First-principles data

Task: estimate the rev-vdW-DF2 result for hexagonal MoSi2(10-11), Si termination, with B in a subsurface interstitial site (energetically most favourable site up to 2.15 Å into the slab, at 1.4 B atoms per square nanometre).
Answer: ν_min(B) (lowest of 3 modes, fixed host) 449 cm⁻¹, B local vibrational mode (LVM) frequency, middle of three, host frozen 531 cm⁻¹ and largest of the three boron vibration frequencies in the rigid-lattice approximation 656 cm⁻¹

Task: estimate the rev-vdW-DF2 result for subsurface interstitial B under the Si/Ti-terminated TiSi(210) surface (axes b < c < a, 1.0 B atoms/nm², most stable site up to 2.15 Å deep) (remark: run without spin, though it may be magnetic; a host atom moved far off its site).
Answer: ν_min(B) (lowest of 3 modes, fixed host) 312 cm⁻¹, B local vibrational mode (LVM) frequency, middle of three, host frozen 425 cm⁻¹ and largest of the three boron vibration frequencies in the rigid-lattice approximation 627 cm⁻¹

Q: What does r²SCAN give for an extra B atom in amorphous Ti60Ni40 (in one cell, at the most stable site, with nearby atoms Ni 2.17, Ti 2.33, Ti 2.34, Ti 2.38, Ti 2.43, Ti 2.43, Ti 2.43, Ti 2.47, Ti 2.97 Å away) (remark: a most stable site has a host atom moved to another place, and a lower one may have been missed; a learned potential made the glass)?
A: The boron vibrational wavenumber in the fixed host (lowest of three modes) is 354 cm⁻¹, the vibrational wavenumber of B in the frozen host (intermediate of three modes) is 479 cm⁻¹ and the highest of the three local vibrational mode (LVM) frequencies of B in the frozen host is 507 cm⁻¹.